First-principles data

Compound; Space group; System; Functional; Remark; Transverse ordinary magnetoresistance Δρ/ρ0 (three-axis mean, B × mean free path = 100 T·nm) [%]; Transverse ordinary magnetoresistance Δρ/ρ0 (three-axis mean, B × mean free path = 1000 T·nm) [%]; Orbital LMR at B × MFP = 100 T nm (mean of three axes) [%]; Orbital LMR at B × MFP = 1000 T nm (mean of three axes) [%]
Al2NiSc; Cmcm; r2SCAN structure, axes a < c < b; r2SCAN + Boltzmann transport with a constant mean free path; not checked against measurements; 0.75; 21; 0.38; 10